| Crystal | Symmetry | Method | Volume [Å³ per atom] |
|---|---|---|---|
| Ni4PtFe3 | #65 | r2SCAN+rVV10 | 11.6 |
| Hf3TaSiGe | Aem2 | PET-MAD-S 1.6 (machine-learned potential) | 18.1 |